Computed values

[r2SCAN+rVV10] AlSbI6 in C2/m: reaction energy for loss of iodine as a solid = 0.48 eV/atom, mass fraction released as I in the first step = 41.8 %
[r2SCAN+D4] LaTeI in Pmmn (remark: the crystal is unstable): reaction energy for loss of iodine as a solid = 1.67 eV/atom
[r2SCAN+rVV10] Mg2ThI6 in P3m1: reaction energy for loss of iodine as a solid = 1.82 eV/atom, mass fraction released as I in the first step = 48.7 %
[r2SCAN+rVV10] CaSc2I6 in P312: reaction energy for loss of iodine as a solid = 1.89 eV/atom, mass fraction released as I in the first step = 11.4 %